Cr$_2$FeIr in Immm by r2SCAN -> partial DOS of Cr 3d states at E$_F$ per eV and Cr atom 0.59, partial DOS of Fe 3d states at E$_F$ per eV and Fe atom 0.73, partial DOS of Ir 5d states at E$_F$ per eV and Ir atom 0.51
CaAu2Zn2Ga in P-3m1 by r2SCAN -> partial DOS of Ca 3d states at E$_F$ per eV and Ca atom 0.38, partial DOS of Au 5d states at E$_F$ per eV and Au atom 0.068, partial DOS of Zn 3d states at E$_F$ per eV and Zn atom 0.007, partial DOS of Ga 4s states at E$_F$ per eV and Ga atom 0.072, partial DOS of Ga 4p states at E$_F$ per eV and Ga atom 0.49
La$_2$MgFeC in P4/mmm by r2SCAN -> partial DOS of La 5d states at E$_F$ per eV and La atom 1.04, partial DOS of La 4f states at E$_F$ per eV and La atom 0.095, partial DOS of Fe 3d states at E$_F$ per eV and Fe atom 0.74, partial DOS of C 2p states at E$_F$ per eV and C atom 0.16
Ba$_2$ScRhO$_6$ in Fm-3m by r2SCAN -> partial DOS of Ba 5d states at E$_F$ per eV and Ba atom 0.056, partial DOS of Sc 3d states at E$_F$ per eV and Sc atom 0.077, partial DOS of Rh 4d states at E$_F$ per eV and Rh atom 1.52, partial DOS of O 2p states at E$_F$ per eV and O atom 0.23
Ag6MnBr12 in R-3 by r2SCAN+U+rVV10 -> partial DOS of Ag 4d states at E$_F$ per eV and Ag atom 0.54, partial DOS of Mn 3d states at E$_F$ per eV and Mn atom 0.42, partial DOS of Br 4p states at E$_F$ per eV and Br atom 0.69
Ca$_3$IrGa$_3$Ge$_2$ in P-62m by r2SCAN -> partial DOS of Ca 3d states at E$_F$ per eV and Ca atom 0.48, partial DOS of Ir 5d states at E$_F$ per eV and Ir atom 0.64, partial DOS of Ga 4s states at E$_F$ per eV and Ga atom 0.073, partial DOS of Ga 4p states at E$_F$ per eV and Ga atom 0.65, partial DOS of Ge 4s states at E$_F$ per eV and Ge atom 0.020, partial DOS of Ge 4p states at E$_F$ per eV and Ge atom 0.53
LaOsSi$_3$ in I4mm by r2SCAN -> partial DOS of La 5d states at E$_F$ per eV and La atom 0.26, partial DOS of La 4f states at E$_F$ per eV and La atom 0.10, partial DOS of Os 5d states at E$_F$ per eV and Os atom 0.54, partial DOS of Si 3p states at E$_F$ per eV and Si atom 0.21
Nb$_2$MnIr$_5$ in Amm2 by r2SCAN -> partial DOS of Nb 4d states at E$_F$ per eV and Nb atom 0.29, partial DOS of Mn 3d states at E$_F$ per eV and Mn atom 0.46, partial DOS of Ir 5d states at E$_F$ per eV and Ir atom 0.31
Fe$_2$BeP in Fm-3m by r2SCAN -> partial DOS of Fe 3d states at E$_F$ per eV and Fe atom 1.13, partial DOS of P 3p states at E$_F$ per eV and P atom 0.057
Y6GaSe5 in C2/m by r2SCAN -> partial DOS of Y 4d states at E$_F$ per eV and Y atom 0.59, partial DOS of Ga 4s states at E$_F$ per eV and Ga atom 0.004, partial DOS of Ga 4p states at E$_F$ per eV and Ga atom 0.17, partial DOS of Se 4p states at E$_F$ per eV and Se atom 0.065
Y$_2$AgSi$_3$ in Imm2 by r2SCAN -> partial DOS of Y 4d states at E$_F$ per eV and Y atom 0.51, partial DOS of Ag 4d states at E$_F$ per eV and Ag atom 0.045, partial DOS of Si 3p states at E$_F$ per eV and Si atom 0.15
Y$_2$NbIr$_3$ in P6$_3$/mmc by r2SCAN -> partial DOS of Y 4d states at E$_F$ per eV and Y atom 0.55, partial DOS of Nb 4d states at E$_F$ per eV and Nb atom 0.92, partial DOS of Ir 5d states at E$_F$ per eV and Ir atom 0.44
Ca$_2$RuRhSi$_2$ in P-4m2 by r2SCAN -> partial DOS of Ca 3d states at E$_F$ per eV and Ca atom 0.52, partial DOS of Ru 4d states at E$_F$ per eV and Ru atom 0.45, partial DOS of Rh 4d states at E$_F$ per eV and Rh atom 0.26, partial DOS of Si 3p states at E$_F$ per eV and Si atom 0.30
MnFeGa in I4mm by r2SCAN -> partial DOS of Mn 3d states at E$_F$ per eV and Mn atom 0.62, partial DOS of Fe 3d states at E$_F$ per eV and Fe atom 1.70, partial DOS of Ga 4s states at E$_F$ per eV and Ga atom 0.045, partial DOS of Ga 4p states at E$_F$ per eV and Ga atom 0.20
Zr$_3$AlGe$_5$ in Amm2 by r2SCAN -> partial DOS of Zr 4d states at E$_F$ per eV and Zr atom 0.44, partial DOS of Al 3p states at E$_F$ per eV and Al atom 0.13, partial DOS of Ge 4s states at E$_F$ per eV and Ge atom 0.012, partial DOS of Ge 4p states at E$_F$ per eV and Ge atom 0.12
La$_2$Cu$_3$Ga in Fmmm by r2SCAN -> partial DOS of La 5d states at E$_F$ per eV and La atom 1.09, partial DOS of La 4f states at E$_F$ per eV and La atom 0.13, partial DOS of Cu 3d states at E$_F$ per eV and Cu atom 0.12, partial DOS of Ga 4s states at E$_F$ per eV and Ga atom 0.036, partial DOS of Ga 4p states at E$_F$ per eV and Ga atom 1.58
Ba3Ga4 in Immm by r2SCAN -> partial DOS of Ba 5d states at E$_F$ per eV and Ba atom 0.75, partial DOS of Ga 4s states at E$_F$ per eV and Ga atom 0.012, partial DOS of Ga 4p states at E$_F$ per eV and Ga atom 0.77
Co$_3$Rh in Pmm2 by r2SCAN -> partial DOS of Co 3d states at E$_F$ per eV and Co atom 0.61, partial DOS of Rh 4d states at E$_F$ per eV and Rh atom 0.41
Ba$_3$Au$_8$Bi$_3$ in C2/m by r2SCAN+rVV10 -> partial DOS of Ba 5d states at E$_F$ per eV and Ba atom 0.34, partial DOS of Au 5d states at E$_F$ per eV and Au atom 0.089, partial DOS of Bi 6s states at E$_F$ per eV and Bi atom 0.019, partial DOS of Bi 6p states at E$_F$ per eV and Bi atom 0.60
Y$_3$Rh$_2$B$_2$N$_3$ in I4/mmm by r2SCAN -> partial DOS of Y 4d states at E$_F$ per eV and Y atom 0.20, partial DOS of Rh 4d states at E$_F$ per eV and Rh atom 0.45, partial DOS of B 2p states at E$_F$ per eV and B atom 0.31, partial DOS of N 2p states at E$_F$ per eV and N atom 0.077
PdPtGa$_2$ in P2$_1$ by r2SCAN -> partial DOS of Pd 4d states at E$_F$ per eV and Pd atom 0.14, partial DOS of Pt 5d states at E$_F$ per eV and Pt atom 0.19, partial DOS of Ga 4s states at E$_F$ per eV and Ga atom 0.052, partial DOS of Ga 4p states at E$_F$ per eV and Ga atom 0.18
HoCd3 in Cmcm by r2SCAN -> partial DOS of Ho 5d states at E$_F$ per eV and Ho atom 1.01, partial DOS of Cd 4d states at E$_F$ per eV and Cd atom 0.010
Sc$_2$NbAlB$_8$ in P6/mmm by r2SCAN -> partial DOS of Sc 3d states at E$_F$ per eV and Sc atom 0.40, partial DOS of Nb 4d states at E$_F$ per eV and Nb atom 0.40, partial DOS of Al 3p states at E$_F$ per eV and Al atom 0.037, partial DOS of B 2p states at E$_F$ per eV and B atom 0.093
SmAuAl in Pnma by r2SCAN -> partial DOS of Sm 5d states at E$_F$ per eV and Sm atom 0.89, partial DOS of Au 5d states at E$_F$ per eV and Au atom 0.10, partial DOS of Al 3p states at E$_F$ per eV and Al atom 0.53